Simulation summary

A15 AuTa$_3$ (space group Pm-3n) was studied in HSEsol, where its calculated band gap equals 0.00 eV. When it is measured, the band gap is 0 eV (A15, a metal, no gap). AlCuHg$_2$S$_4$ (space group I-4) was studied in HSEsol, where its calculated band gap equals 1.30 eV. Within HISS, the ordered GeS$_{0.5}$Te$_{0.5}$(010) surface (space group P2$_1$/m) (6.0 Å film) is found to have a calculated band gap of 1.39 eV. Cl$_4$Hf$_2$STe$_3$ (space group Cm) was studied in HSE06+D3(BJ), where its calculated band gap equals 1.23 eV.